At the DFT-r2SCAN level, tin substituting for copper at the (211) twin boundary in θ-CuAl2 (Cu-site substitution, d = 0.7 Å from the GB plane, GB area per solute 0.74 nm²) (remark: not checked against measurements; a lower, rearranged form isn't counted) shows an E_seg relative to a substitutional site in bulk CuAl2 (negative if bound) of -0.38 eV.